Crystal	System	Functional	Remark	Segregation energy from the film's middle (negative if favorable) [eV per Ca]
substrate-free TiO2 film (tetragonal rutile, P42/mnm) with (110) orientation and 6 layers of cations	2×1 cell, bare, doped with 1 Ca for Ti and 1 O vacancy per 38 Å² cell, dopants in the outermost cation layer	LDA on r2SCAN+rVV10 geometries	the same calculation in r2SCAN+rVV10 missed its lab check	-1.323
unsupported (100) nanosheet comprising 6 cationic layers of orthorhombic Pca21-ZrO2	polar axis c, 1×2 cell, bare, doped with 1 Ca for Zr and 1 O vacancy per 51 Å² cell, dopants in the outermost cation layer	r2SCAN on r2SCAN+rVV10 geometries	the same calculation in r2SCAN+rVV10 missed its lab check; the doped film is only metastable; the doped film is only metastable with the dopants in the middle; includes a rearrangement of a face with the dopants in the middle	-1.123